First-principles data

tetragonal AgCuCdSiS4 (space group I-4) by r2SCAN -> E_form -0.60 eV atom⁻¹
BaSr7Zr8(BO3)16 (space group R-3) by r2SCAN0 -> net spin moment 0.00 Bohr magnetons per atom
orthorhombic ZrNi5B2 (103) surface (space group Immm) by RPA, on RPBE's structures -> CO adsorption energy (RPA) -1.50 eV
trigonal TiTaN (space group P3m1) by r2SCAN -> elongation of the equilibrium crystal habit 1.12, flatness of the equilibrium crystal habit 1, fraction of the Wulff shape covered by the predominant {hkl} family 77 %, ⟨γ⟩_Wulff 2.40 J m-2, nanoparticle formation energy (size 5 nm) -1.006 eV atom⁻¹, sphericity (Wulff construction) 0.88
rhombohedral CaCdO2 (space group R-3m) by r2SCAN+rVV10 -> mass density 5.81 g/cc, E_hull (compound itself excluded from the hull) 0 meV/atom, atomization energy per atom 4.62 eV atom⁻¹
monoclinic La2OSe2 (space group P2_1/c), element: H by HSE06 -> average binding energy of interstitial H -0.52 eV, volume increase of the H-filled structure relative to the unfilled host 3.5 %, calculated band gap after filling with hydrogen 2.94 eV
tetragonal Ni5GeP (100) surface (space group P4/mmm), treated as non-magnetic by PBEsol -> surface energy γ 1.97 J m-2
monoclinic yttrium oxyhydroxide (space group P2_1/m) by HSE06 -> calculated Eg (direct) 5.88 eV, bandgap calculated with spin–orbit coupling (SOC) 5.82 eV